DFT results

r2SCAN+rVV10 run on AgCdGaTe3 (C2221) finished: magnetic moment = 0.00 μB per atom
rev-vdW-DF2 run on Sc2SBr2 (R-3m) finished: magnetic moment = 0.00 μB per atom